Simulation summary

Al2O3 (amorphous, 7.2 surface OH per nm²), surface Al atom (bonded to 5 O, and to F of the adsorbate; 1.9 Å below the adsorbate-free surface's top heavy atom) beside intact adsorbed TiF4, coverage 0.90 per nm²
functional: PBEsol ΔSCF on r2SCAN+rVV10 geometries
remark: its lab check passed, but had no case like this; one small patch, and a learned potential made the glass; the surface is metastable, as it has a lower form; partly dissociated, with a bond stretched by over 18%; a bond of the surface opens
ΔBE(Al 2p3/2) vs. the substrate peak: 0.49 eV